Computed values

Q: What does GGA-PBE give for a nanosheet of ordered GeTe<sub>0.5</sub>Se<sub>0.5</sub> (uniaxial strain of +1% parallel to the shortest primitive vector)?
A: The electron affinity χ is 3.59 eV.

Task: estimate the HSE result for a nanosheet of Cu1 F2 (in the unit cell of AgF<sub>2</sub>) (remark: doubtful: this k-mesh is coarse for a metal).
Answer: electron affinity χ 5.48 eV

Task: estimate the r²SCAN result for a sheet of SnSe2 (+2.4% biaxial strain in its plane).
Answer: electron affinity χ 5.35 eV

Task: estimate the r²SCAN result for a nanosheet of Mo1 Te2.
Answer: electron affinity χ 3.86 eV

Task: estimate the HSE result for a sheet of SnSe (on the lattice of PbSe).
Answer: electron affinity χ 3.43 eV

Task: estimate the GGA-PBEsol result for a nanosheet of S1 Se1 Sn1 (uniaxial strain of -1.2% parallel to the shortest primitive vector) (remark: doubtful).
Answer: electron affinity χ 5.40 eV

Task: estimate the PW91+U result for a nanosheet of Cu2 S4 W1 (uniaxial strain ε<sub>yy</sub> = +1%, y in-plane and ⊥ shortest lattice vector).
Answer: electron affinity χ 4.24 eV

Task: estimate the GGA-PBEsol result for a sheet of HfPtS2Se2 (remark: doubtful).
Answer: electron affinity χ 5.17 eV

Q: What does GGA-PBE give for a nanosheet of Mo2 S1 Se3 Te4 W2 (+1% in-plane biaxial strain) (remark: doubtful)?
A: The electron affinity χ is 4.32 eV.

Task: estimate the GGA-PBE result for a sheet of Al2SeS (on the lattice of Ga2SeS).
Answer: electron affinity χ 4.00 eV

Task: estimate the GGA-PBEsol result for a nanosheet of Hg1 Se2 Sn1.
Answer: electron affinity χ 4.22 eV

Task: estimate the PBEsol+SOC result for a nanosheet of S8 Sn1 Ti2 Zr1.
Answer: electron affinity χ 5.85 eV

Q: What does BLYP give for a nanosheet of As2 S2 Se1?
A: The electron affinity χ is 3.37 eV.

Task: estimate the GGA-PBEsol result for a nanosheet of ordered InSe<sub>0.5</sub>S<sub>0.5</sub> (-1.2% in-plane biaxial strain) (remark: doubtful).
Answer: electron affinity χ 4.40 eV

Task: estimate the LDA result for a nanosheet of Cr1 Mo1 O6 (-0.5% in-plane biaxial strain) (remark: doubtful).
Answer: electron affinity χ 7.66 eV

Q: What does HSEsol give for a nanosheet of ordered W<sub>0.5</sub>Mo<sub>0.5</sub>S<sub>2</sub> (remark: doubtful: the step to a band edge, which was taken from another method's bands, may not hold here)?
A: The electron affinity χ is 5.83 eV.